Calculated properties

wurtzite GaN (space group P63mc), Cd on Ga's site next to Mg on Ga's site, net spin 1 μB at charge -1 and 0 μB at charge -2 | DD-r²SCAN (remark: the pair isn't bound at some charges; such values missed their lab check) | photon energy of vertical emission on electron capture at charge -1, if radiative 1.72 eV | vertical excitation energy from the defect level to the CBM, initial charge state -2 2.75 eV | vertical emission energy for radiative hole capture at charge state -2 0.94 eV | optical ionization energy (vertical) for hole detrapping from charge -1 1.97 eV
monoclinic HfO2 (space group P2_1/c, no. 14), C_O-La_Hf, oxygen site having 3 hafnium neighbours, mean distance 2.08 Å, excess of spin-up over spin-down worth 2 μB at charge +1 and 1 μB at charge 0, charge 0 relaxed to a metastable form | HISS (remark: it has rearranged away from the named sites; one charge is never the lowest (negative U); such values missed their lab check) | photon energy of vertical emission on electron capture at charge +1, if radiative 1.70 eV | vertical excitation energy from the defect level to the CBM, initial charge state 0 4.21 eV
HfZrO4 (space group Pc, no. 7), La_Zr-Vac_O, at an O site coordinated by 1 Hf and 2 Zr (mean distance 2.11 Å), magnetic moment 1 μB in charge state 0 and 0 μB in charge state -1 | r²SCAN (remark: the host also self-traps holes; such energies were too low in their lab check) | vertical emission energy for radiative hole capture at charge state -1 3.03 eV
alpha-Al2O3 (space group R-3c), Tc on Al's site, net spin 3 μB at charge +1 and 2 μB at charge 0 | HISS (remark: such values missed their lab check) | photon energy of vertical emission on electron capture at charge +1, if radiative 3.89 eV | vertical excitation energy from the defect level to the CBM, initial charge state 0 6.14 eV | vertical emission energy for radiative hole capture at charge state 0 3.31 eV | optical ionization energy (vertical) for hole detrapping from charge +1 5.55 eV